Simulation summary

Compound & Symmetry & Case & Functional & Result \\
\hline
chalcopyrite ZnGeP2 & I-42d & (110) surface & DFT (r2SCAN) & IP 5.55 eV \\
hexagonal RaIn₂P₂ & P6₃/mmc, hexagonal & - & DFT (r2SCAN) & r2SCAN high-frequency relative permittivity 11.46 \\